Simulation summary

- Ni2Si (P4/nmm), (100) surface, 15.3 Å film: DFT (LDA) density of states within about 0.2 eV of the Fermi energy 0.304 states/eV per atom
- ordered In0.875Al0.125Sb (P1), v_Sb^{0} (site 4 of 8), 32-atom supercell, referenced to the pure elements: DFT-r2SCAN (remark: doubtful) energy of formation 3.0 eV